| formula | system | theory | cell spin magnetic moment [μ_B] |
|---|---|---|---|
| orthorhombic lanthanum tantalate | Pd substitutional on Ta, 12.5% Pd-doped | HSE06 | 1 |